Calculated properties

crystal; case; method; average QTAIM atomic charge of Ca [e]; average QTAIM atomic charge of Zr [e]; average QTAIM atomic charge of O [e]
calcium-doped ZrO2 in the polar Pca2_1 phase, Ca on 3.12% of cation sites with compensating V_O on 1.56% of O sites; clamped to the polar phase's (001) plane at -1% biaxial strain, in its own lowest orientation, one quasi-random Zr31CaO63 cell; r2SCAN+rVV10; 1.58; 2.69; -1.35